Calculated properties

DFT-r2SCAN gives an O atom (bonded to 2 Ga and 1 Zn; 3.97 Å from the defect) at an O vacancy with one H 2.5 Å away (charge -1; as H on metal; the missing O was bonded to 2 Ga and 2 Zn; the metals nearest to the vacant site are Zn at 1.6 Å, Ga at 2.1 Å, Ga at 2.2 Å, Zn at 2.4 Å and Ga at 3.6 Å) in non-crystalline Ga-Zn oxide of metal composition Ga:Zn = 2:1 (remark: such values missed their lab check; a learned potential made the glass; metals trap two of the electrons) a ¹⁷O quadrupolar coupling constant C_Q of -4.43 MHz and a η_Q of 0.82. LAK on r2SCAN geometries gives an O atom (bonded to 1 In and 2 Zn; 3.44 Å from the defect) at an O vacancy with one H 3.1 Å away (charge -1; as H on metal; the missing O was bonded to 1 Ga and 2 Zn; the metals nearest to the vacant site are Zn at 1.6 Å, Ga at 1.6 Å, Zn at 2.2 Å, Zn at 2.6 Å and In at 3.3 Å) in amorphous oxide with a metal composition of In:Ga:Zn = 2:1:1 (remark: such values missed their lab check; a learned potential made the glass; the structure isn't a minimum in HSE06; it may ionize in a larger cell; metals trap two of the electrons, and in HSE06 such forms are almost never as stable as charge +1) a ¹⁷O quadrupolar coupling constant C_Q of 4.37 MHz. LAK on r2SCAN geometries predicts that an O atom (bonded to 1 Ga and 2 Zn; to 2 Ga and 2 Zn without the defect; 2.48 Å from the defect) at an O vacancy holding one H (charge +1; as H on metal; the missing O was bonded to 2 Ga and 1 Zn; nearest metals Ga at 1.8 Å, Ga at 2.2 Å, Zn at 2.4 Å, Ga at 2.9 Å and Ga at 3.1 Å) in amorphous Ga-Zn oxide (Ga:Zn = 5:1) (remark: such values missed their lab check; a learned potential made the glass) has a ¹⁷O quadrupolar coupling constant C_Q of 3.47 MHz. DFT-r2SCAN predicts that an O atom (bonded to 4 In; 3.42 Å from the defect) at interstitial H (charge -1; as H on metal; nearest metals In at 1.8 Å, In at 2.1 Å, In at 2.8 Å, In at 3.1 Å and In at 3.2 Å) in amorphous In-Zn oxide (In:Zn = 5:1) (remark: such values missed their lab check; a learned potential made the glass; usually not the lowest form at this charge) has a ¹⁷O quadrupolar coupling constant C_Q of 1.44 MHz and a η_Q of 0.68. DFT-r2SCAN gives an O atom (bonded to 4 Zn; 3.13 Å from the defect) at an O vacancy (charge 0; the missing O was bonded to 2 Ga and 2 Zn; nearest metals Ga at 1.5 Å, Zn at 1.5 Å, Ga at 1.9 Å, Zn at 2.9 Å and Ga at 3.5 Å) in non-crystalline Ga-Zn oxide of metal composition Ga:Zn = 1:2 (remark: such values missed their lab check; a learned potential made the glass) a ¹⁷O quadrupolar coupling constant C_Q of -2.60 MHz and a η_Q of 0.88. DFT-r2SCAN predicts that an O atom (bonded to 3 Ga at 1.85 to 1.95 Å) in non-crystalline Ga-Zn oxide of metal composition Ga:Zn = 1:1 (melt-quench model no. 7, without defects) (remark: such values missed their lab check; a learned potential made the glass) has a ¹⁷O quadrupolar coupling constant C_Q of 4.34 MHz and a η_Q of 0.72. HSE06 on r2SCAN geometries predicts that an O atom (bonded to 2 In and 1 Ga; 3.31 Å from the defect) at two interstitial H from a split H2 (charge 0; as one H on metal and a hydroxyl; the metals nearest to either H are In at 1.8 Å, Ga at 2.3 Å, In at 2.7 Å, In at 2.7 Å and In at 2.8 Å) in non-crystalline In-Ga oxide of metal composition In:Ga = 1:1 (remark: such values missed their lab check; a learned potential made the glass) has a ¹⁷O quadrupolar coupling constant C_Q of 7.47 MHz. LAK on r2SCAN geometries predicts that an O atom (bonded to 1 In and 2 Ga; 3.75 Å from the defect) at interstitial H (charge -1; as a hydroxyl; nearest metals Ga at 2.5 Å, Zn at 2.5 Å, Ga at 2.5 Å, Ga at 2.5 Å and Ga at 2.7 Å) in amorphous In-Ga-Zn oxide (In:Ga:Zn = 1:4:1) (remark: such values missed their lab check; a learned potential made the glass; metals trap two of the electrons, and in HSE06 such forms are almost never as stable as charge +1; includes a lasting rearrangement of the glass) has a ¹⁷O quadrupolar coupling constant C_Q of 5.63 MHz. DFT-r2SCAN gives an O atom (bonded to 4 In; 3.75 Å from the defect) at interstitial H (charge -1; as a hydroxyl; nearest metals Ga at 2.5 Å, In at 2.6 Å, In at 2.6 Å, Ga at 2.6 Å and In at 3.1 Å) in amorphous In-Ga-Zn oxide (In:Ga:Zn = 3:1:1) (remark: such values missed their lab check; a learned potential made the glass; metals trap two of the electrons, and in HSE06 such forms are almost never as stable as charge +1) a ¹⁷O quadrupolar coupling constant C_Q of 3.36 MHz and a η_Q of 0.45. HSE06 on r2SCAN geometries gives an O atom (neighbours In at 2.12 Å (which has 6 O), In at 2.12 Å (3 O), In at 2.13 Å (5 O), In at 2.42 Å (6 O); 2.65 Å from the defect) at an O vacancy holding two H (charge 0; as two H on metals; the missing O was bonded to 4 In; nearest metals In at 1.7 Å, In at 2.4 Å, In at 2.4 Å, In at 2.8 Å and Zn at 3.7 Å) in non-crystalline In-Zn oxide of metal composition In:Zn = 2:1 (remark: such values missed their lab check; a learned potential made the glass; includes a lasting rearrangement of the glass) a ¹⁷O quadrupolar coupling constant C_Q of 3.17 MHz and a η_Q of 0.49. HSE06 on r2SCAN geometries gives an O atom (bonded to 2 In and 2 Ga; to 1 In and 2 Ga without the defect; 3.25 Å from the defect) at an O vacancy holding one H (charge -1; as H on metal; the missing O was bonded to 2 In and 1 Ga; nearest metals Ga at 1.6 Å, In at 1.9 Å, In at 2.4 Å, In at 3.1 Å and Ga at 3.1 Å) in non-crystalline In-Ga oxide of metal composition In:Ga = 2:1 (remark: such values missed their lab check; a learned potential made the glass; metals trap two of the electrons, and in HSE06 such forms are almost never as stable as charge +1) a ¹⁷O quadrupolar coupling constant C_Q of 2.37 MHz. DFT-r2SCAN gives an O atom (bonded to 1 In and 2 Ga at 1.87 to 2.10 Å) in amorphous oxide with a metal composition of In:Ga:Zn = 3:2:1 (melt-quench model no. 8, without defects) (remark: such values missed their lab check; a learned potential made the glass) a ¹⁷O quadrupolar coupling constant C_Q of 6.14 MHz and a η_Q of 0.12. LAK on r2SCAN geometries predicts that an O atom (bonded to 1 In and 3 Zn; 3.44 Å from the defect) at an O vacancy holding one H (charge -1; as H on metal; the missing O was bonded to 2 In and 2 Zn; nearest metals Zn at 1.7 Å, In at 1.8 Å, Zn at 2.0 Å, In at 2.4 Å and In at 3.5 Å) in amorphous In-Ga-Zn oxide (In:Ga:Zn = 2:1:3) (remark: such values missed their lab check; a learned potential made the glass; it may ionize in a larger cell; metals trap two of the electrons, and in HSE06 such forms are almost never as stable as charge +1) has a ¹⁷O quadrupolar coupling constant C_Q of -2.49 MHz. HSE06 on r2SCAN geometries predicts that an O atom (bonded to 2 In, 1 Ga and 1 Zn; 3.05 Å from the defect) at an O vacancy (charge 0; the missing O was bonded to 2 In and 1 Ga; nearest metals Ga at 1.5 Å, In at 2.4 Å, In at 2.5 Å, Zn at 2.9 Å and Ga at 2.9 Å) in amorphous oxide with a metal composition of In:Ga:Zn = 2:3:1 (remark: such values missed their lab check; a learned potential made the glass) has a ¹⁷O quadrupolar coupling constant C_Q of -2.19 MHz. DFT-r2SCAN gives an O atom (bonded to 3 In at 2.09 to 2.15 Å) in a-In2O3 (melt-quench model no. 7, without defects) (remark: such values missed their lab check; a learned potential made the glass) a ¹⁷O quadrupolar coupling constant C_Q of 3.47 MHz and a η_Q of 0.63. HSE06 on r2SCAN geometries predicts that an O atom (bonded to 1 In and 3 Zn at 1.94 to 2.17 Å) in non-crystalline In-Zn oxide of metal composition In:Zn = 1:2 (melt-quench model no. 4, without defects) (remark: such values missed their lab check; a learned potential made the glass) has a ¹⁷O quadrupolar coupling constant C_Q of 3.00 MHz. DFT-r2SCAN gives an O atom (bonded to 4 Zn at 1.94 to 2.05 Å) in non-crystalline In-Zn oxide of metal composition In:Zn = 1:5 (melt-quench model no. 4, without defects) (remark: such values missed their lab check; a learned potential made the glass) a ¹⁷O quadrupolar coupling constant C_Q of 4.31 MHz and a η_Q of 0.24. LAK on r2SCAN geometries gives an O atom (bonded to 4 Zn; 3.05 Å from the defect) at an O vacancy (charge 0; the missing O was bonded to 1 In and 3 Zn; nearest metals Zn at 1.5 Å, Zn at 1.5 Å, In at 2.1 Å, Zn at 2.5 Å and Zn at 3.0 Å) in non-crystalline In-Zn oxide of metal composition In:Zn = 1:3 (remark: such values missed their lab check; a learned potential made the glass; it may ionize in a larger cell) a ¹⁷O quadrupolar coupling constant C_Q of -2.18 MHz. DFT-r2SCAN gives an O atom (bonded to 2 Ga; to 3 Ga without the defect; 1.86 Å from the defect) at interstitial H (charge -1; as a hydroxyl; nearest metals Ga at 2.5 Å, Ga at 2.5 Å, Ga at 2.8 Å, Ga at 2.9 Å and Ga at 3.1 Å) in a-Ga2O3 (remark: such values missed their lab check; a learned potential made the glass; metals trap two of the electrons; the sign means little, as η is near 1) a ¹⁷O quadrupolar coupling constant C_Q of 4.53 MHz and a η_Q of 0.96. LAK on r2SCAN geometries predicts that an O atom (bonded to 2 In and 2 Zn; 2.82 Å from the defect) at interstitial H (charge -1; as H on metal; nearest metals Zn at 1.7 Å, Zn at 1.7 Å, Zn at 2.1 Å, In at 3.4 Å and Zn at 3.5 Å) in non-crystalline In-Zn oxide of metal composition In:Zn = 1:1 (remark: such values missed their lab check; a learned potential made the glass; usually not the lowest form at this charge; includes a lasting rearrangement of the glass; the sign means little, as η is near 1) has a ¹⁷O quadrupolar coupling constant C_Q of -1.55 MHz. HSE06 on r2SCAN geometries gives an O atom (bonded to 3 Ga; 2.83 Å from the defect) at an O vacancy holding two H (charge +2; as one H on metal and a hydroxyl; the missing O was bonded to 3 Ga; nearest metals Ga at 1.9 Å, Ga at 1.9 Å, Ga at 3.1 Å, Ga at 3.8 Å and Ga at 3.9 Å) in non-crystalline In-Ga oxide of metal composition In:Ga = 1:5 (remark: such values missed their lab check; a learned potential made the glass) a ¹⁷O quadrupolar coupling constant C_Q of 3.94 MHz. HSE06 on r2SCAN geometries predicts that an O atom (bonded to 1 In, 1 Ga and 1 Zn at 1.84 to 2.10 Å) in amorphous oxide with a metal composition of In:Ga:Zn = 1:2:1 (melt-quench model no. 8, without defects) (remark: such values missed their lab check; a learned potential made the glass) has a ¹⁷O quadrupolar coupling constant C_Q of 4.91 MHz. LAK on r2SCAN geometries predicts that an O atom (bonded to 1 Ga and 3 Zn; 3.24 Å from the defect) at an O vacancy holding one H (charge -1; as H on metal; the missing O was bonded to 1 In, 1 Ga and 1 Zn; nearest metals Ga at 1.5 Å, Zn at 1.9 Å, In at 2.0 Å, Zn at 3.4 Å and Zn at 3.7 Å) in amorphous In-Ga-Zn oxide (In:Ga:Zn = 2:1:2) (remark: such values missed their lab check; a learned potential made the glass; it may ionize in a larger cell; metals trap two of the electrons, and in HSE06 such forms are almost never as stable as charge +1) has a ¹⁷O quadrupolar coupling constant C_Q of 3.17 MHz. DFT-r2SCAN predicts that an O atom (bonded to 1 In and 3 Zn; 3.51 Å from the defect) at an O vacancy (charge +2; the missing O was bonded to 4 Zn; nearest metals Zn at 1.9 Å, Zn at 2.0 Å, Zn at 2.2 Å, Zn at 2.5 Å and Zn at 3.4 Å) in amorphous oxide with a metal composition of In:Ga:Zn = 1:1:4 (remark: such values missed their lab check; a learned potential made the glass; includes a lasting rearrangement of the glass) has a ¹⁷O quadrupolar coupling constant C_Q of 2.18 MHz and a η_Q of 0.61. HSE06 on r2SCAN geometries predicts that an O atom (bonded to 1 In and 3 Ga; to 3 Ga without the defect; 3.13 Å from the defect) at an O vacancy with one H 4.3 Å away (charge +1; as H on metal; the missing O was bonded to 1 In and 2 Ga; the metals nearest to the vacant site are Ga at 1.9 Å, In at 2.0 Å, Ga at 2.3 Å, In at 2.9 Å and Ga at 3.5 Å) in non-crystalline In-Ga oxide of metal composition In:Ga = 1:2 (remark: such values missed their lab check; a learned potential made the glass) has a ¹⁷O quadrupolar coupling constant C_Q of -1.86 MHz. HSE06 on r2SCAN geometries gives an O atom (bonded to 3 In; 2.92 Å from the defect) at an O vacancy holding one H (charge +1; as H on metal; the missing O was bonded to 3 In and 1 Ga; nearest metals In at 2.0 Å, In at 2.4 Å, Ga at 2.5 Å, In at 2.6 Å and In at 2.8 Å) in non-crystalline In-Ga oxide of metal composition In:Ga = 3:1 (remark: such values missed their lab check; a learned potential made the glass; includes a lasting rearrangement of the glass) a ¹⁷O quadrupolar coupling constant C_Q of 3.53 MHz.